First-principles data

At the DFT (r2SCAN) level, LaMg2Ga2 in I4/mmm shows a nearest neighbours (Ga–Ga) of 2.47 Å, a nearest neighbours (Mg–Ga) of 2.78 Å and a nearest neighbours (La–Ga) of 3.37 Å.
According to DFT (r2SCAN), cubic Fe-Co compound Fe5Co3 in Im-3m, #229 has a nearest neighbours (Fe–Co) of 2.46 Å and a nearest neighbours (Fe–Fe) of 2.46 Å.
At the DFT (r2SCAN) level, Ba2RhPdGe in P4/nmm shows a nearest neighbours (Rh–Ge) of 2.49 Å and a nearest neighbours (Ba–Pd) of 3.10 Å.
According to DFT (r2SCAN), Cu2Pd3Se8 in C2/m has a nearest neighbours (Se–Se) of 2.34 Å, a nearest neighbours (Cu–Se) of 2.37 Å and a nearest neighbours (Pd–Se) of 2.44 Å.